First-principles data

trigonal Cs3Ag2PdCl9 (space group P-3m1, No. 164); r²SCAN+rVV10; states at the Fermi level per eV per atom of its element (Ag 4d): 0.31; states at the Fermi level per eV per atom of its element (Pd 4d): 0.42; states at the Fermi level per eV per atom of its element (Cl 3p): 0.17